Calculated properties

Compound & Symmetry & Case & Functional & Remark & Slope of the migration barrier with tensile biaxial strain in the (001) plane [meV/%] & Slope of the migration barrier with tensile strain under uniaxial stress along [100] (minimum over orientations) [meV/%] & Slope of the migration barrier with tensile strain under uniaxial stress along [100] (maximum over orientations) [meV/%] \\
\hline
wurtzite ZnO & P63mc & Ni migration by the interstitial mechanism, path: the lowest for long-range travel within one plane, charge +2 & PBEsol & a rival form or path lies close; the supercell may bias an open shell's anisotropy; a doubtful electronic state; not checked against measurements & -18 & -20 & 10 \\